Computed values

Within transition-state theory on r2SCAN+rVV10, H2 adsorbed on a full inhibitor layer of acetic acid (bound by AcOH → C2H3O* + O* + ½ H2; 3.9 per nm²) on bare Mo(110) slab (A = 1.54 nm² per cell) (remark: this method missed its lab check on layers' densities and losses) is found to have a log10 of the desorption prefactor of the molecularly adsorbed species in s⁻¹ at 250 °C of 12.4, a common logarithm of k_des in s⁻¹ for the molecularly adsorbed species leaving intact at 150 °C of 12.6, a common logarithm of k_des in s⁻¹ for the molecularly adsorbed species leaving intact at 250 °C of 12.6, a common logarithm of k_des in s⁻¹ for the molecularly adsorbed species leaving intact at 350 °C of 12.6 and a common logarithm of k_des in s⁻¹ for the molecularly adsorbed species leaving intact at 450 °C of 12.5. H2 adsorbed on AlN(0001), with NH2 on three in four of the top Al atoms and NH3 on the rest, carrying the product of N-H* + MoOCl4 → N-MoOCl3* + HCl (1.00 nm² cell) was studied in transition-state theory on r2SCAN+rVV10 (remark: not checked against measurements; the polar slab has an unscreened field; the precursor's own reaction is doubtful; the reference surface relaxed to a lower form), where its log10 of the desorption prefactor of the molecularly adsorbed species in s⁻¹ at 250 °C equals 12.5, its common logarithm of k_des in s⁻¹ for the molecularly adsorbed species leaving intact at 150 °C equals 12.7, its common logarithm of k_des in s⁻¹ for the molecularly adsorbed species leaving intact at 250 °C equals 12.7, its common logarithm of k_des in s⁻¹ for the molecularly adsorbed species leaving intact at 350 °C equals 12.6 and its common logarithm of k_des in s⁻¹ for the molecularly adsorbed species leaving intact at 450 °C equals 12.6. H2 adsorbed on a full inhibitor layer of trimethoxy(propyl)silane (bound by Si(nPr)(OMe)3 → SiC5H13O2* + CH2O* + ½ H2; 2.0 per nm²) on bare W(110) slab (A = 1.48 nm² per cell) was studied in transition-state theory on r2SCAN+rVV10 (remark: this method missed its lab check on layers' densities and losses; the reference surface relaxed to a lower form), where its log10 of the desorption prefactor of the molecularly adsorbed species in s⁻¹ at 250 °C equals 11.6, its common logarithm of k_des in s⁻¹ for the molecularly adsorbed species leaving intact at 150 °C equals 12.1, its common logarithm of k_des in s⁻¹ for the molecularly adsorbed species leaving intact at 250 °C equals 12.0, its common logarithm of k_des in s⁻¹ for the molecularly adsorbed species leaving intact at 350 °C equals 12.0 and its common logarithm of k_des in s⁻¹ for the molecularly adsorbed species leaving intact at 450 °C equals 11.9. H2 adsorbed on H-passivated Si(100)-2×1 with each dimer atom bonded to one H (A = 1.18 nm² per cell) was studied in transition-state theory on r2SCAN+rVV10 (remark: not checked against measurements), where its log10 of the desorption prefactor of the molecularly adsorbed species in s⁻¹ at 250 °C equals 12.4, its common logarithm of k_des in s⁻¹ for the molecularly adsorbed species leaving intact at 250 °C equals 12.9, its common logarithm of k_des in s⁻¹ for the molecularly adsorbed species leaving intact at 350 °C equals 12.8 and its common logarithm of k_des in s⁻¹ for the molecularly adsorbed species leaving intact at 450 °C equals 12.7. Within transition-state theory on r2SCAN+rVV10, MoO2Cl2 adsorbed on a full inhibitor layer of butanethiol (bound by BuSH + OH* → C4H9S* + H2O; 3.0 per nm²) on hydroxylated monoclinic ZrO2(-111) facet bearing 4.5 bridging OH groups per square nanometer (A = 1.33 nm² per cell) (remark: not checked against measurements; with estimated vibrations) is found to have a log10 of the desorption prefactor of the molecularly adsorbed species in s⁻¹ at 400 °C of 18.7. H2 adsorbed on a full inhibitor layer of methanesulfonic acid (bound by MeSO3H + OH* → CH3SO3* + H2O; 0.7 per nm²) on methylated amorphous SiO2 (a model of SiOCH), with 2.8 Si-CH3 and 1.4 OH per nm² (1.45 nm² cell) was studied in transition-state theory on r2SCAN+rVV10 (remark: this method missed its lab check on layers' densities and losses; one patch of a glass that a learned potential made; the slab may have a lower form), where its log10 of the desorption prefactor of the molecularly adsorbed species in s⁻¹ at 250 °C equals 12.0, its common logarithm of k_des in s⁻¹ for the molecularly adsorbed species leaving intact at 150 °C equals 12.2, its common logarithm of k_des in s⁻¹ for the molecularly adsorbed species leaving intact at 250 °C equals 12.1, its common logarithm of k_des in s⁻¹ for the molecularly adsorbed species leaving intact at 350 °C equals 12.1 and its common logarithm of k_des in s⁻¹ for the molecularly adsorbed species leaving intact at 450 °C equals 12.1. H2 adsorbed on β-Si3N4(0001) with 6.0 OH and 6.0 NH per nm², carrying the product of O-H* + Ru(tmm)(CO)3 → O-Ru(CO)3(tmm·H)* (A = 1.50 nm² per cell) was studied in transition-state theory on r2SCAN+rVV10 (remark: not checked against measurements; the slab has a lower form), where its log10 of the desorption prefactor of the molecularly adsorbed species in s⁻¹ at 250 °C equals 12.7, its common logarithm of k_des in s⁻¹ for the molecularly adsorbed species leaving intact at 150 °C equals 12.9, its common logarithm of k_des in s⁻¹ for the molecularly adsorbed species leaving intact at 250 °C equals 12.9, its common logarithm of k_des in s⁻¹ for the molecularly adsorbed species leaving intact at 350 °C equals 12.9 and its common logarithm of k_des in s⁻¹ for the molecularly adsorbed species leaving intact at 450 °C equals 12.8.